First-principles data

Task: estimate the r2SCAN+rVV10 result for amorphous Pb$_{11.4}$Ge$_{4.3}$As$_{25.7}$Se$_{58.6}$ (at.%) (remark: a learned potential made the glass; this method failed its lab check; its conductivities tend to be low).
Answer: AF thermal conductivity at 100 K 0.138 W m-1 K-1, AF thermal conductivity at 150 K 0.146 W m-1 K-1, AF thermal conductivity at 200 K 0.150 W m-1 K-1, AF thermal conductivity at 250 K 0.151 W m-1 K-1, AF thermal conductivity at 400 K 0.153 W m-1 K-1 and AF thermal conductivity at 500 K 0.154 W m-1 K-1

Q: What does r2SCAN+rVV10 give for amorphous As$_{28}$Se$_{21}$S$_{51}$ (at.%) (remark: a learned potential made the glass; this method failed its lab check; its conductivities tend to be low)?
A: The AF thermal conductivity at 600 K is 0.151 W m-1 K-1.

Task: estimate the r2SCAN+rVV10 result for amorphous SiO$_{2}$–B$_{2}$O$_{3}$ (95.8 mol% SiO$_{2}$, 4.2 mol% B$_{2}$O$_{3}$) (remark: a learned potential made the glass; the cells have voids; this method failed its lab check; its conductivities tend to be low).
Answer: AF thermal conductivity at 100 K 0.465 W m-1 K-1, AF thermal conductivity at 150 K 0.644 W m-1 K-1, AF thermal conductivity at 200 K 0.769 W m-1 K-1, AF thermal conductivity at 250 K 0.859 W m-1 K-1, AF thermal conductivity at 400 K 1.02 W m-1 K-1 and AF thermal conductivity at 500 K 1.08 W m-1 K-1

Task: estimate the r2SCAN+rVV10 result for amorphous Ta$_{2}$O$_{5}$–HfO$_{2}$–Al$_{2}$O$_{3}$–ZrO$_{2}$ (27.8 mol% Ta$_{2}$O$_{5}$, 38.9 mol% HfO$_{2}$, 11.1 mol% Al$_{2}$O$_{3}$, 22.2 mol% ZrO$_{2}$) (remark: a learned potential made the glass; this method failed its lab check; its conductivities tend to be low).
Answer: AF thermal conductivity at 600 K 0.936 W m-1 K-1

Task: estimate the r2SCAN+rVV10 result for amorphous ZrO$_{2}$–SiO$_{2}$–Y$_{2}$O$_{3}$ (50 mol% ZrO$_{2}$, 33.7 mol% SiO$_{2}$, 16.3 mol% Y$_{2}$O$_{3}$) (remark: a learned potential made the glass; this method failed its lab check; its conductivities tend to be low).
Answer: AF thermal conductivity at 600 K 0.985 W m-1 K-1

Task: estimate the r2SCAN+rVV10 result for amorphous SnO$_{2}$–In$_{2}$O$_{3}$–Al$_{2}$O$_{3}$ (81.7 mol% SnO$_{2}$, 14.2 mol% In$_{2}$O$_{3}$, 4.1 mol% Al$_{2}$O$_{3}$) (remark: a learned potential made the glass; this method failed its lab check; its conductivities tend to be low).
Answer: AF thermal conductivity at 100 K 0.431 W m-1 K-1, AF thermal conductivity at 150 K 0.574 W m-1 K-1, AF thermal conductivity at 200 K 0.676 W m-1 K-1, AF thermal conductivity at 250 K 0.749 W m-1 K-1, AF thermal conductivity at 400 K 0.863 W m-1 K-1 and AF thermal conductivity at 500 K 0.898 W m-1 K-1

Q: What does r2SCAN+rVV10 give for amorphous Al$_{2}$O$_{3}$–HfO$_{2}$–SiO$_{2}$ (30.7 mol% Al$_{2}$O$_{3}$, 45.8 mol% HfO$_{2}$, 23.5 mol% SiO$_{2}$) (remark: a learned potential made the glass; this method failed its lab check; its conductivities tend to be low)?
A: The AF thermal conductivity at 100 K is 0.368 W m-1 K-1, the AF thermal conductivity at 150 K is 0.539 W m-1 K-1, the AF thermal conductivity at 200 K is 0.673 W m-1 K-1, the AF thermal conductivity at 250 K is 0.774 W m-1 K-1, the AF thermal conductivity at 400 K is 0.948 W m-1 K-1 and the AF thermal conductivity at 500 K is 1.01 W m-1 K-1.

Task: estimate the r2SCAN+rVV10 result for amorphous HfO$_{2}$–ZrO$_{2}$–BaO (46 mol% HfO$_{2}$, 29 mol% ZrO$_{2}$, 25 mol% BaO) (remark: a learned potential made the glass; this method failed its lab check; its conductivities tend to be low).
Answer: AF thermal conductivity at 100 K 0.348 W m-1 K-1, AF thermal conductivity at 150 K 0.464 W m-1 K-1, AF thermal conductivity at 200 K 0.550 W m-1 K-1, AF thermal conductivity at 250 K 0.610 W m-1 K-1, AF thermal conductivity at 400 K 0.706 W m-1 K-1 and AF thermal conductivity at 500 K 0.735 W m-1 K-1

Task: estimate the r2SCAN+rVV10 result for amorphous Ga$_{2}$O$_{3}$–ZnO–SnO$_{2}$–Al$_{2}$O$_{3}$ (24.7 mol% Ga$_{2}$O$_{3}$, 38.7 mol% ZnO, 28 mol% SnO$_{2}$, 8.7 mol% Al$_{2}$O$_{3}$) (remark: a learned potential made the glass; this method failed its lab check; its conductivities tend to be low).
Answer: AF thermal conductivity at 100 K 0.434 W m-1 K-1, AF thermal conductivity at 150 K 0.578 W m-1 K-1, AF thermal conductivity at 200 K 0.676 W m-1 K-1, AF thermal conductivity at 250 K 0.745 W m-1 K-1, AF thermal conductivity at 400 K 0.854 W m-1 K-1 and AF thermal conductivity at 500 K 0.887 W m-1 K-1

Task: estimate the r2SCAN+rVV10 result for amorphous SnO$_{2}$–In$_{2}$O$_{3}$–SiO$_{2}$–HfO$_{2}$ (43.8 mol% SnO$_{2}$, 18.3 mol% In$_{2}$O$_{3}$, 27.2 mol% SiO$_{2}$, 10.7 mol% HfO$_{2}$) (remark: a learned potential made the glass; this method failed its lab check; its conductivities tend to be low).
Answer: AF thermal conductivity at 100 K 0.385 W m-1 K-1, AF thermal conductivity at 150 K 0.506 W m-1 K-1, AF thermal conductivity at 200 K 0.589 W m-1 K-1, AF thermal conductivity at 250 K 0.647 W m-1 K-1, AF thermal conductivity at 400 K 0.738 W m-1 K-1 and AF thermal conductivity at 500 K 0.767 W m-1 K-1

Q: What does r2SCAN+rVV10 give for amorphous Si$_{68}$N$_{24}$O$_{8}$ (at.%, 2.502 g/cc) (remark: a learned potential made the glass; this method failed its lab check; its conductivities tend to be low)?
A: The AF thermal conductivity at 100 K is 0.423 W m-1 K-1, the AF thermal conductivity at 150 K is 0.591 W m-1 K-1, the AF thermal conductivity at 200 K is 0.695 W m-1 K-1, the AF thermal conductivity at 250 K is 0.761 W m-1 K-1, the AF thermal conductivity at 400 K is 0.855 W m-1 K-1 and the AF thermal conductivity at 500 K is 0.883 W m-1 K-1.

Q: What does r2SCAN+rVV10 give for amorphous SnO$_{2}$-In$_{2}$O$_{3}$ (molar ratio 78:22) (remark: a learned potential made the glass; this method failed its lab check; its conductivities tend to be low)?
A: The AF thermal conductivity at 100 K is 0.425 W m-1 K-1, the AF thermal conductivity at 150 K is 0.565 W m-1 K-1, the AF thermal conductivity at 200 K is 0.664 W m-1 K-1, the AF thermal conductivity at 250 K is 0.733 W m-1 K-1, the AF thermal conductivity at 400 K is 0.841 W m-1 K-1 and the AF thermal conductivity at 500 K is 0.874 W m-1 K-1.

Q: What does r2SCAN+rVV10 give for amorphous ZrO$_{2}$–Al$_{2}$O$_{3}$ (82.4 mol% ZrO$_{2}$, 17.6 mol% Al$_{2}$O$_{3}$) (remark: a learned potential made the glass; this method failed its lab check; its conductivities tend to be low)?
A: The AF thermal conductivity at 600 K is 1.26 W m-1 K-1.

Q: What does r2SCAN+rVV10 give for amorphous Sb10Ge7Se83 (remark: a learned potential made the glass; this method failed its lab check; its conductivities tend to be low)?
A: The AF thermal conductivity at 600 K is 0.138 W m-1 K-1.

Task: estimate the r2SCAN+rVV10 result for amorphous As32Se68 (remark: a learned potential made the glass; this method failed its lab check; its conductivities tend to be low).
Answer: AF thermal conductivity at 600 K 0.151 W m-1 K-1

Task: estimate the r2SCAN+rVV10 result for amorphous Si65H35 at 2.146 g/cm³ (remark: a learned potential made the glass; this method failed its lab check; its conductivities tend to be low).
Answer: AF thermal conductivity at 600 K 0.609 W m-1 K-1

Q: What does r2SCAN+rVV10 give for amorphous Sb23Te67Se10 (remark: a learned potential made the glass; this method failed its lab check; its conductivities tend to be low)?
A: The AF thermal conductivity at 100 K is 0.149 W m-1 K-1, the AF thermal conductivity at 150 K is 0.155 W m-1 K-1, the AF thermal conductivity at 200 K is 0.157 W m-1 K-1, the AF thermal conductivity at 250 K is 0.158 W m-1 K-1, the AF thermal conductivity at 400 K is 0.159 W m-1 K-1 and the AF thermal conductivity at 500 K is 0.159 W m-1 K-1.

Task: estimate the r2SCAN+rVV10 result for amorphous Si$_{15}$Te$_{50}$S$_{35}$ (at.%) (remark: a learned potential made the glass; the alloy has partly unmixed; this method failed its lab check; its conductivities tend to be low).
Answer: AF thermal conductivity at 600 K 0.141 W m-1 K-1

Task: estimate the r2SCAN+rVV10 result for amorphous Si57B24Al19 oxide (remark: a learned potential made the glass; the cells have voids; this method failed its lab check; its conductivities tend to be low).
Answer: AF thermal conductivity at 100 K 0.413 W m-1 K-1, AF thermal conductivity at 150 K 0.577 W m-1 K-1, AF thermal conductivity at 200 K 0.693 W m-1 K-1, AF thermal conductivity at 250 K 0.778 W m-1 K-1, AF thermal conductivity at 400 K 0.932 W m-1 K-1 and AF thermal conductivity at 500 K 0.988 W m-1 K-1

Q: What does r2SCAN+rVV10 give for amorphous Nb$_{2}$O$_{5}$–GeO$_{2}$–ZrO$_{2}$ (56.2 mol% Nb$_{2}$O$_{5}$, 21.9 mol% GeO$_{2}$, 21.9 mol% ZrO$_{2}$) (remark: a learned potential made the glass; this method failed its lab check; its conductivities tend to be low)?
A: The AF thermal conductivity at 100 K is 0.399 W m-1 K-1, the AF thermal conductivity at 150 K is 0.540 W m-1 K-1, the AF thermal conductivity at 200 K is 0.639 W m-1 K-1, the AF thermal conductivity at 250 K is 0.710 W m-1 K-1, the AF thermal conductivity at 400 K is 0.830 W m-1 K-1 and the AF thermal conductivity at 500 K is 0.869 W m-1 K-1.

Q: What does r2SCAN+rVV10 give for amorphous Si$_{48}$C$_{24}$B$_{17}$N$_{11}$ (2.721 g/cc) (remark: a learned potential made the glass; this method failed its lab check; its conductivities tend to be low)?
A: The AF thermal conductivity at 100 K is 0.466 W m-1 K-1, the AF thermal conductivity at 150 K is 0.708 W m-1 K-1, the AF thermal conductivity at 200 K is 0.872 W m-1 K-1, the AF thermal conductivity at 250 K is 0.983 W m-1 K-1, the AF thermal conductivity at 400 K is 1.15 W m-1 K-1 and the AF thermal conductivity at 500 K is 1.20 W m-1 K-1.

Task: estimate the r2SCAN+rVV10 result for amorphous Sb$_{18}$Te$_{31}$Se$_{51}$ (at.%) (remark: a learned potential made the glass; this method failed its lab check; its conductivities tend to be low).
Answer: AF thermal conductivity at 100 K 0.143 W m-1 K-1, AF thermal conductivity at 150 K 0.149 W m-1 K-1, AF thermal conductivity at 200 K 0.152 W m-1 K-1, AF thermal conductivity at 250 K 0.153 W m-1 K-1, AF thermal conductivity at 400 K 0.155 W m-1 K-1 and AF thermal conductivity at 500 K 0.155 W m-1 K-1

Q: What does r2SCAN+rVV10 give for amorphous Ge$_{47}$Te$_{24}$S$_{29}$ (at.%) (remark: a learned potential made the glass; this method failed its lab check; its conductivities tend to be low)?
A: The AF thermal conductivity at 100 K is 0.166 W m-1 K-1, the AF thermal conductivity at 150 K is 0.178 W m-1 K-1, the AF thermal conductivity at 200 K is 0.183 W m-1 K-1, the AF thermal conductivity at 250 K is 0.186 W m-1 K-1, the AF thermal conductivity at 400 K is 0.189 W m-1 K-1 and the AF thermal conductivity at 500 K is 0.190 W m-1 K-1.

Q: What does r2SCAN+rVV10 give for amorphous Si66H34 at 2.067 g/cm³ (remark: a learned potential made the glass; this method failed its lab check; its conductivities tend to be low)?
A: The AF thermal conductivity at 600 K is 0.578 W m-1 K-1.

Task: estimate the r2SCAN+rVV10 result for amorphous SiO$_{2}$–MgO (86 mol% SiO$_{2}$, 14 mol% MgO) (remark: a learned potential made the glass; this method failed its lab check; its conductivities tend to be low).
Answer: AF thermal conductivity at 100 K 0.464 W m-1 K-1, AF thermal conductivity at 150 K 0.647 W m-1 K-1, AF thermal conductivity at 200 K 0.774 W m-1 K-1, AF thermal conductivity at 250 K 0.865 W m-1 K-1, AF thermal conductivity at 400 K 1.03 W m-1 K-1 and AF thermal conductivity at 500 K 1.08 W m-1 K-1

Q: What does r2SCAN+rVV10 give for amorphous Te$_{80}$Si$_{20}$ (remark: a learned potential made the glass; this method failed its lab check; its conductivities tend to be low)?
A: The AF thermal conductivity at 600 K is 0.113 W m-1 K-1.

Q: What does r2SCAN+rVV10 give for amorphous Ge$_{29}$As$_{38}$Se$_{33}$ (at.%) (remark: a learned potential made the glass; this method failed its lab check; its conductivities tend to be low)?
A: The AF thermal conductivity at 600 K is 0.193 W m-1 K-1.

Task: estimate the r2SCAN+rVV10 result for amorphous In63Sn23Si8W6 oxide (remark: a learned potential made the glass; this method failed its lab check; its conductivities tend to be low).
Answer: AF thermal conductivity at 100 K 0.403 W m-1 K-1, AF thermal conductivity at 150 K 0.524 W m-1 K-1, AF thermal conductivity at 200 K 0.607 W m-1 K-1, AF thermal conductivity at 250 K 0.664 W m-1 K-1, AF thermal conductivity at 400 K 0.752 W m-1 K-1 and AF thermal conductivity at 500 K 0.779 W m-1 K-1

Task: estimate the r2SCAN+rVV10 result for amorphous Ge$_{29}$As$_{34}$S$_{37}$ (at.%) (remark: a learned potential made the glass; this method failed its lab check; its conductivities tend to be low).
Answer: AF thermal conductivity at 600 K 0.198 W m-1 K-1

Task: estimate the r2SCAN+rVV10 result for amorphous HfO$_{2}$–SiO$_{2}$–Ta$_{2}$O$_{5}$ (51.3 mol% HfO$_{2}$, 46.2 mol% SiO$_{2}$, 2.6 mol% Ta$_{2}$O$_{5}$) (remark: a learned potential made the glass; this method failed its lab check; its conductivities tend to be low).
Answer: AF thermal conductivity at 600 K 0.732 W m-1 K-1

Task: estimate the r2SCAN+rVV10 result for amorphous Si$_{42}$N$_{53}$O$_{5}$ (at.%, 2.909 g/cc) (remark: a learned potential made the glass; this method failed its lab check; its conductivities tend to be low).
Answer: AF thermal conductivity at 600 K 1.74 W m-1 K-1

Task: estimate the r2SCAN+rVV10 result for amorphous Si$_{0.6}$C$_{0.4}$ (2.644 g/cc) (remark: a learned potential made the glass; this method failed its lab check; its conductivities tend to be low).
Answer: AF thermal conductivity at 100 K 0.480 W m-1 K-1, AF thermal conductivity at 150 K 0.731 W m-1 K-1, AF thermal conductivity at 200 K 0.897 W m-1 K-1, AF thermal conductivity at 250 K 1.00 W m-1 K-1, AF thermal conductivity at 400 K 1.16 W m-1 K-1 and AF thermal conductivity at 500 K 1.21 W m-1 K-1